1. Fe3O4 (Imma), element: Fe: r2SCAN+U principal component of the electric field gradient at the iron nucleus 17.86 10²¹ V/m², asymmetry parameter of the electric field gradient at the iron site 0.21